Computed values

Formula, Case, Functional, Remark, Result
Al on Hf's site in a stack of monoclinic HfO2(010) between Mo(110) electrodes, "5.5 Å from the electrode's outer plane at interface 1, in the monoclinic HfO2, at a site bonded to 7 O, 9.4×10¹³ per cm²", HSE, one site in one model, "defect charge q for the Fermi level at that of the electrode -1 e; Bader electron transfer from the defect to the electrode -0.23; shortest interatomic distance from the Al atom to a bonded neighbor, O 1.850 Å; atoms-in-molecules (AIM) net charge on the aluminum atom 2.59 e"
La on Si's site in a stack of amorphous HfO2 and amorphous SiO2 between TiN(001) electrodes with 1.7 more O per nm², "9.6 Å from the electrode's outer plane at interface 2 (with the amorphous SiO2) and 1.2 Å from the boundary between the oxides, in the amorphous SiO2, at a site bonded to 4 O, 8.6×10¹³ per cm²", HSE, one site in one model; the defect moves or rebonds away from this site; the charge is unsure, defect charge q for the Fermi level at that of the electrode -1 e
vacant O site in a stack of non-crystalline SiO2 between TaN(001) contacts with 4.0×10¹⁴ more O atoms per cm², "in a-SiO2, 5.8 Å from the outermost atomic plane of the electrode at interface 2, coordinated by 2 Si, 8.0×10¹³ cm⁻²", LAK, one site in one model, defect charge q for the Fermi level at that of the electrode 0.00 e
an O vacancy in a stack of monoclinic HfO2(010) between TiN(001) electrodes with 7.5 more O per nm², "9.7 Å from the electrode's outer plane at interface 2, in the monoclinic HfO2, at a site bonded to 4 Hf, 9.4×10¹³ per cm²", LAK, one site in one model, defect charge q for the Fermi level at that of the electrode 1 e; Bader electron transfer from the defect to the electrode 0.37